Calculated properties

A Zn atom (bonded to 4 O; 3.84 Å from the defect) at an O vacancy (charge +2; the missing O was bonded to 3 Ga; nearest metals Ga at 1.8 Å, Ga at 1.8 Å, Ga at 2.3 Å, Zn at 3.3 Å and Zn at 3.4 Å) in amorphous gallium zinc oxide with an atomic Ga:Zn ratio of 1:1 was studied in HSE06 on r2SCAN geometries (remark: such values missed their lab check; a learned potential made the glass; includes a lasting rearrangement of the glass), where its quadrupole coupling C_Q of ⁶⁷Zn equals 30.2 MHz.
A Zn atom (bonded to 4 O; 3.53 Å from the defect) at an O vacancy holding two H (charge 0; as two H on metals; the missing O was bonded to 2 In and 2 Zn; nearest metals Zn at 1.9 Å, In at 2.2 Å, In at 2.5 Å, Zn at 2.7 Å and Zn at 3.6 Å) in amorphous In-Zn oxide (In:Zn = 1:5) was studied in DFT-r2SCAN (remark: such values missed their lab check; a learned potential made the glass), where its quadrupole coupling C_Q of ⁶⁷Zn equals 12.1 MHz and its field-gradient asymmetry η equals 0.49.